First-principles data

Interstitial chromium (Cr$_\text{i}$) diffusion in hexagonal Zr (P6$_{3}$/mmc) was studied in r²SCAN, where its magnetic moment of Cr (in the lowest state) equals 1.34 μB, its relaxation volume (in the lowest state) equals 13.6 Å³ and its shortest Cr-Zr distance (in the lowest state) equals 2.26 Å.